Simulation summary

Sr2Pd2In in C2/c, (11-1) surface by r2SCAN+rVV10 => specific surface energy 0.92 J/m2
Sc5AgIn2 in No. 65, (221) slab by DFT-r2SCAN => specific surface energy 1.12 J/m2